{"formula": "Zn3SeS2", "sg": "Cc", "xc": "an optimally tuned hybrid with spin-orbit coupling", "calculated energy band gap [eV]": 3.52}
{"formula": "ordered Bi2Te1.5S1.5", "sg": "R3m", "case": "temperature: 600, bands: hse06, carriers: holes, doping: 19", "xc": "AMSET without the carriers' screening of phonons (r2SCAN's bands fitted to HSE06's, without spin-orbit coupling)", "AMSET-calculated hole mobility μh at 600 K [cm²/(V s)]": 30, "AMSET-calculated p-type mobility at 600 K along the axis with the second-highest mobility [cm²/(V s)]": 38, "polar optical phonon (POP) fraction of intrinsic hole scattering at 600 K [%]": 92, "intrinsic hole–polar-phonon scattering rate at 600 K [per ps]": 109.8, "μp from AMSET at 600 K and 10¹⁹ holes/cm³ [cm²/(V s)]": 26, "p-type conductivity at p = 10¹⁹ cm⁻³ and 600 K (AMSET) [S/cm]": 42}
{"formula": "Ca2NiWO6", "sg": "P21/c", "case": "double counting: following, kelvin: 600", "xc": "r2SCAN+DMFT at 600 K", "share of the density of states projected onto magnetic ions at the poorer gap edge in dynamical mean-field theory (0 if there is no gap or a wide band sets it) [%]": 1}
{"formula": "Ce6HoO12", "sg": "R-3", "xc": "r2SCAN meta-GGA", "ΔEf [eV atom⁻¹]": -3.77}